compound & space group & method & density of states within about 0.2 eV of the Fermi level [states/eV per atom] \\
\hline
HfTiWSi₆ & #3 & AM05 & 0.253 \\